Simulation summary

[DFT-r2SCAN] ferroelectric orthorhombic ZrO2, substitutional Ag impurity at the Zr site (Ag_Zr) (remark: the spin is unsure): unpaired-electron count n_unp at a net charge of +1 = 0.0, unpaired-electron count n_unp at a net charge of 0 = 1, unpaired-electron count n_unp at a net charge of -1 = 0.0, unpaired-electron count n_unp at a net charge of -2 = 1, unpaired-electron count n_unp at a net charge of -3 = 0.0, local magnetic moment on the Ag atom in charge state 0, within its PAW sphere = 0.22 μ_B
[DFT-r2SCAN] ordered Hf0.5Zr0.5O2 in P-1, substitutional W impurity at the Zr site (W_Zr), an ordered alloy (remark: the spin is unsure): unpaired-electron count n_unp at a net charge of +2 = 0.0, unpaired-electron count n_unp at a net charge of +1 = 1, unpaired-electron count n_unp at a net charge of 0 = 2, unpaired-electron count n_unp at a net charge of -1 = 1, local magnetic moment on the W atom in charge state +1, within its PAW sphere = 0.85 μ_B, local magnetic moment on the W atom in charge state 0, within its PAW sphere = 1.65 μ_B
[DFT-r2SCAN] 3C-SiC, substitutional Cd impurity at the C site (Cd_C) (remark: the spin is unsure): unpaired-electron count n_unp at a net charge of +4 = 0.0, unpaired-electron count n_unp at a net charge of +3 = 1, local magnetic moment on the Cd atom in charge state +3, within its PAW sphere = 0.05 μ_B